wurtzite BeSe in P63mc
functional: r²SCAN+rVV10 with the gap of HSE06, with independent particles
highest principal long-wave refractive index: 2.38
energy of the single oscillator that stands for its dispersion: 7.6 eV

IrRhSe3 in R-3
functional: r²SCAN+rVV10
density: 9.37 g/cm³
energy above competing phases: 30 meV/atom
cohesive energy: 4.72 eV/atom

ZnCoS2 in P-4m2, temperature: 300, mass of: Co, mass: 9.0
functional: Boltzmann equation in r²SCAN+rVV10, with Co's mass set to 9
remark: without scattering by spins
lattice thermal conductivity along b at 300 K by the Boltzmann equation in r2SCAN, with one element's mass changed: 32.12 W/(m K)
lattice thermal conductivity along c at 300 K by the Boltzmann equation in r2SCAN, with one element's mass changed: 21.93 W/(m K)

NiMg3O4 in Pm-3m, temperature: 300
functional: Boltzmann equation in PET-OMat, on a structure that the potential relaxed and DFT didn't
mean lattice thermal conductivity at 300 K by the Boltzmann equation in a learned potential: 26.98 W/(m K)
lattice thermal conductivity in its best direction at 300 K by the Boltzmann equation in a learned potential: 26.98 W/(m K)
lattice thermal conductivity in its worst direction at 300 K by the Boltzmann equation in a learned potential: 26.98 W/(m K)
ratio of the best direction's lattice thermal conductivity to the worst's at 300 K by the Boltzmann equation in a learned potential: 1.00
mean lattice thermal conductivity with one isotope of each element at 300 K by the Boltzmann equation in a learned potential: 28.18 W/(m K)
mean width of the phonons, as a share of their frequency, at 300 K by the Boltzmann equation in a learned potential: 1.20 %

VGaO4 in P2/c
functional: r²SCAN+U
density: 5.31 g/cm³
energy above competing phases: 36 meV/atom

WMnCs2N4 in Cm
functional: DFT-r2SCAN
volume: 19 Å³ per atom

Sc2SnO4 in Pnma
functional: B3LYP
calculated band gap: 3.8 eV

AlMgLiF6 in R3, temperature: 300
functional: Boltzmann equation in PET-MAD, on a structure that the potential relaxed and DFT didn't
share of the lattice thermal conductivity that is tunnelling between modes at 300 K by the Boltzmann equation in a learned potential: 9.00 %
share of the heat-carrying phonons' scattering that is by four-phonon collisions at 300 K by the Boltzmann equation in a learned potential: 6.0 %
free path beyond which half of the heat is carried at 300 K by the Boltzmann equation in a learned potential: 20.2 nm
lattice thermal conductivity along a at 300 K by the Boltzmann equation in a learned potential: 6.02 W/(m K)
lattice thermal conductivity along b at 300 K by the Boltzmann equation in a learned potential: 6.02 W/(m K)
lattice thermal conductivity along c at 300 K by the Boltzmann equation in a learned potential: 6.61 W/(m K)